DFT (LDA) gives AlAgTe2 (Pm) (+3% [100] uniaxial strain) (remark: doubtful: the average over energy may be far from the value at the Fermi level itself, and can even change the other way) an electronic density of states near the Fermi level (within about 0.4 eV) of 0.472 states/eV per atom. DFT-PBE gives Al2W3TiC2 (P-6m2) an electronic density of states near the Fermi level (within about 0.4 eV) of 0.530 states/eV per atom. rVV10 predicts that ordered SnW0.5Mo0.5S4 (Pmm2) has an electronic density of states near the Fermi level (within about 0.4 eV) of 0.373 states/eV per atom. DFT-PBEsol gives Al6Co5Rh (P4/mmm) (remark: doubtful) an electronic density of states near the Fermi level (within about 0.4 eV) of 0.417 states/eV per atom. LAK predicts that WS2 (Pa-3) (at 1 GPa) has an electronic density of states near the Fermi level (within about 0.4 eV) of 1.006 states/eV per atom. revPBE predicts that AgCo (P-6m2) (ferromagnetic order) has an electronic density of states near the Fermi level (within about 0.4 eV) of 1.000 states/eV per atom, a spin polarization ratio near the Fermi energy of -70.64 % and a largest on-site spin moment of 1.842 μ_B. DFT (r2SCAN) gives Re2Hf (P6_3/mmc) (-0.75% (0001) biaxial strain) an electronic density of states near the Fermi level (within about 0.4 eV) of 0.772 states/eV per atom, an E_strain of 2.757 meV atom⁻¹ and an avg. in-plane stress (+ = tension) of -3.438 GPa. DFT-PBE predicts that PtCoSSe (P-6m2) (cell parameters taken from CoNiSSe) has an electronic density of states near the Fermi level (within about 0.4 eV) of 0.702 states/eV per atom. vdW-DF2 gives TiWO4 (Pmmm) (+1.5% (100) biaxial strain) an electronic density of states near the Fermi level (within about 0.4 eV) of 0.513 states/eV per atom, an E_strain of 5.306 meV atom⁻¹ and an avg. in-plane stress (+ = tension) of 4.945 GPa. DFT-PBE predicts that TiZnMnO4 (Imma) (+1.5% strain along the [001] axis, no transverse cell relaxation) has an electronic density of states near the Fermi level (within about 0.4 eV) of 0.304 states/eV per atom, a spin polarization ratio near the Fermi energy of 48.01 %, a largest on-site spin moment of 3.850 μ_B, an E_strain of 1.243 meV atom⁻¹ and a uniaxial tensile stress (negative in compression) of 3.048 GPa. PBE+SOC predicts that simple cubic Sn has an electronic density of states near the Fermi level (within about 0.4 eV) of 0.530 states/eV per atom. DFT-PBEsol predicts that Rh3Ir3HfAs4 (Amm2) (+2% (100) biaxial strain, out-of-plane dimension fixed) has an electronic density of states near the Fermi level (within about 0.4 eV) of 0.534 states/eV per atom. DFT-PBEsol predicts that HfTa2Nb2C5 (P1) (Cm order) has an electronic density of states near the Fermi level (within about 0.4 eV) of 0.314 states/eV per atom. WC predicts that CoMg2 (P6_222) has an electronic density of states near the Fermi level (within about 0.4 eV) of 0.640 states/eV per atom, a spin polarization ratio near the Fermi energy of -33.60 % and a largest on-site spin moment of 1.167 μ_B. DFT-PBE predicts that Ti3Ba3O8 (C2/m) (+2% strain along the [100] axis, no transverse cell relaxation) has an electronic density of states near the Fermi level (within about 0.4 eV) of 0.310 states/eV per atom, a spin polarization ratio near the Fermi energy of 46.97 %, a largest on-site spin moment of 0.528 μ_B, an E_strain of 3.588 meV atom⁻¹ and a uniaxial tensile stress (negative in compression) of 4.124 GPa. SCAN gives Ta2WTi (C2/c) an electronic density of states near the Fermi level (within about 0.4 eV) of 1.207 states/eV per atom.